Computed values

1. SnSiO4 (space group Cmmm), -2% biaxial strain in the (001) plane: GW (G0W0 from PBEsol) computed energy band gap 4.57 eV
2. MgZnO2 (space group Pmn2_1), [010] axis strained uniaxially by -3%: HSE06@PBE computed energy band gap 3.59 eV [experiment: Mg0.5Zn0.5O (alloy): band gap 4.5 eV (film)]